## MnFe4 (space group Fmmm, No. 69)
r²SCAN results
theoretical Eg: 0.00 eV

## Zr3PdCu2 (space group P4/mmm, No. 123)
r²SCAN results
zirconium 4d density of states at the Fermi energy per eV per zirconium atom: 1.06
palladium 4d density of states at the Fermi energy per eV per palladium atom: 0.27
copper 3d density of states at the Fermi energy per eV per copper atom: 0.16

## Cu2Zn7Ga2 (space group C2/m, No. 12)
r²SCAN results
remark: elastically unstable
ρ: 7.64 g/cc

## CsPb2GaF8 (space group P-1, No. 2)
r2SCAN shifted to the HSE06 gap+SOC results
optical absorption edge at 1 μm⁻¹ (direct transitions only): 5.56 eV
theoretical offset of the absorption onset above the band gap: 0.17 eV
optical absorption edge at 10 μm⁻¹ (direct transitions only): 5.84 eV
direct absorption coefficient at 589 nm: 0.00 per μm
ideal solar cell efficiency for a 0.5 μm thick absorber with direct absorption only: 0.0 %

## IrAg2Zn8 (space group Immm, No. 71), Ir-193 Mossbauer data
r²SCAN results
isomer shift at Ir nuclei with respect to a metallic Ir absorber: -0.81 mm/s

## MgAu3Al2 (space group P4/mmm)
r²SCAN results
Bader partial charge averaged over Mg sites: 1.63 e
Bader partial charge averaged over Au sites: -1.77 e
Bader partial charge averaged over Al sites: 1.84 e

## LiSrBO3 (space group P21/c)
r2SCAN shifted to the HSE06 gap results
refractive index extrapolated to infinite wavelength: 1.65
clamped-ion dielectric permittivity ε(∞): 2.73
refractive index n (λ = 589 nm): 1.67
optical birefringence (λ → ∞): 0.053
birefringence at 589 nm: 0.056
Abbe number (νd): 65

## Rb2Mg2S3 (space group C2/m, No. 12)
r2SCAN+rVV10 results
Bader partial charge averaged over Rb sites: 0.81 e
Bader partial charge averaged over Mg sites: 1.67 e
Bader partial charge averaged over S sites: -1.65 e

## hcp Ho
r²SCAN results
remark: 4f moments left out
log-log slope of magnetic moment versus volume: 0.48
bulk modulus of elasticity: 43.1 GPa
experiment: bulk modulus 39.6 GPa

## Ba2CaGa2O6 (space group I4/mmm)
r²SCAN results
r2SCAN gap without SOC: 1.79 eV

## RaPa2S6 (space group P-31m, No. 162)
r2SCAN+rVV10 results
electron density-of-states effective mass: 5.6 m_e
effective density of states in the conduction band at 300 K: 3.3e+20 cm^-3
splitting between the lowest and second-lowest conduction bands: 0.00 eV
hole effective mass mh*: 0.82 m_e
effective hole mass for density of states calculations: 0.80 m_e
VB effective density of states at 300 K: 1.8e+19 cm^-3

## Hg (space group R-3m, No. 166)
r²SCAN results
DOS at the Fermi level: 0.30 per eV per atom

## Ba(OH)I·4H2O (space group P-1)
r2SCAN+rVV10 results
conduction-band mass along the layers: 0.39 m_e
electron density-of-states effective mass: 0.44 m_e
effective density of states in the conduction band at 300 K: 7.4e+18 cm^-3
splitting between the lowest and second-lowest conduction bands: 1.45 eV
hole effective mass mh*: 2.7 m_e
intralayer hole effective mass: 1.8 m_e

## VRh2Zn (space group Fm-3m)
r²SCAN results
volume-normalised absorption cross-section of a small spherical particle in water over 400–700 nm: 7.5 μm²/μm³
volume-normalised absorption cross-section of a small spherical particle in water over 700–1350 nm: 3.9 μm²/μm³

## La2SiO4Te (space group Pbcm, No. 57)
r²SCAN results
effective mass of electrons: 5.00 m_e

## AmAt2·2H2O (space group C2/c, No. 15)
r2SCAN shifted to the HSE06 gap results
theoretical offset of the absorption onset above the band gap: 1.15 eV
optical absorption edge at 10 μm⁻¹ (direct transitions only): 3.38 eV
direct absorption coefficient at 589 nm: 0.14 per μm
ideal solar cell efficiency for a 0.5 μm thick absorber with direct absorption only: 6.8 %